Q: What does r2SCAN+rVV10 with HSE06 band edges give for a Fe atom occupying a Mg lattice site in trigonal BaMg2Bi2 (space group P-3m1) (at the chemical potential limit most favorable to the defect)?
A: The defect formation energy of the +1 charge state for E_F at the valence band edge is 1.34 eV, the defect formation energy of the 0 charge state for E_F at the valence band edge is 1.56 eV and the defect formation energy of the -1 charge state for E_F at the valence band edge is 2.42 eV.

Q: What does r2SCAN with HSE06 band edges give for Ce on In's site in InGa3N4 (space group P-43m) (in equilibrium with the phases into which the crystal would decompose) (remark: further charges may be stable)?
A: The defect formation energy of the +1 charge state for E_F at the valence band edge is 0.11 eV and the defect formation energy of the 0 charge state for E_F at the valence band edge is 1.65 eV.